First-principles data

VASP (PBEsol with hybrid band edges) run on MoSe2–5% MoS2 solid solution with 10^20.05 cm⁻³ Nb doping, grown at 1100 °C (anion share 0.5) finished: decimal logarithm of the hole number density per cubic centimetre = 19.13, acceptor energy level = 0.149 eV, log10 of the solid solubility limit in atoms/cm³ = 20.74, chemical-potential supersaturation = -0.535 eV
r2SCAN run on MgPt3O6 in Cmmm finished: shear modulus = 78 GPa, modulus of elasticity = 209 GPa
ΔSCF with r²SCAN (spin-purified singlet) run on hBN with C on B(-1,0) B(0,0) N(-1,-1) N(1,1) at (+2, 0)% strain finished: ZPL = 1.840 eV
PET-OMat, on slabs that it relaxed and DFT didn't run on BeTi in No. 221 finished: weighted surface energy of the Wulff shape (slabs relaxed by MLIP only) = 2.40 J/m², A_hkl/A_total of the dominant {hkl} form in the Wulff construction (MLIP-only slab relaxation) = 28 %, flatness of the Wulff construction from ML-relaxed slabs without DFT relaxation = 1, elongation of the equilibrium crystal shape from slabs relaxed only with a machine-learning interatomic potential = 1, sphericity Ψ of the Wulff construction from MLIP-relaxed slabs without DFT relaxation = 0.98
r²SCAN+U run on CrAgNaO5 in No. 15 finished: average volume per atom = 13.2 A^3/atom
r2SCAN run on MnWB in No. 62, (111) surface finished: work function φ = 4.70 eV
RPBE run on UFe2Si2 in I4/mmm, (103) surface (remark: relaxed again to a c axis 6% shorter than its try's) finished: E_ads of CO (RPBE) = -0.65 eV
r²SCAN+rVV10 run on Zr2ScPo3Te3 in No. 162 finished: magnetic moment per atom = 0.00 μB per atom
BEEF-vdW run on Y2ScNi2 in R-3, interstitial H finished: H binding energy (one added atom) = 0.75 eV, change in cell volume induced by one extra hydrogen atom = -2.2 Å3, difference in total cell magnetic moment (with minus without one interstitial H atom) = 0.00 Bohr magnetons
VASP (PBE) run on 20-µm-thick 4H-BP layer with a doping concentration of 3.7 × 10¹⁵ cm⁻³ (remark: an upper limit) finished: log₁₀ J_tun at breakdown = -20 A/cm²
r2SCAN run on BeLi2SiTe4 in No. 82 finished: density ρ = 4.23 g/cm^3, energy relative to the most stable decomposition products = -1 meV/atom, cohesive energy = 3.20 eV/atom
Our DFT code (PBEsol) run on Al2O3: the α-Al2O3(0001) surface with 2 F, 2 O and 2 H added, structure 09bb83 finished: energy relative to the starting structure = -0.34 eV
r2SCAN run on RhGeAs in Pmn21 finished: average volume per atom = 16.9 A^3/atom
r²SCANh run on Gd4K6O9 in No. 10 finished: r2SCANh band gap = 1.56 eV, difference between the direct and fundamental band gaps (r2SCANh) = 0.00 eV
r2SCAN run on SnAuCa in No. 216, (331) surface finished: surface energy γ = 0.81 J/m²
Our DFT code (PBEsol) run on MoS2: monolayer MoS2 with 2 Mo and 1 Pd added, structure 3610f2 finished: energy relative to the starting structure = 2.50 eV